Mg₄TeSe₃ (112̄0) surface [R3m], 10.8 Å film | HSE | electron affinity (EA): 3.3 eV